Calculations on a C atom (in a molecule with no bond to the surface; bonded to 3 C and Pt) of intact adsorbed Pt(MeCp)Me3 on hydroxyl-covered (0001) face of alpha-Al2O3 bearing 15.3 bridged OH groups per square nanometre (θ = 0.73 nm⁻²) with r²SCAN+rVV10 yield a smallest bond length d(C–C) of 1.42 Å, a longest C–C bond length of 1.49 Å, a carbon–platinum bond length of 2.35 Å and a vertical distance above the highest heavy atom of the adsorbate-free surface of 3.7 Å.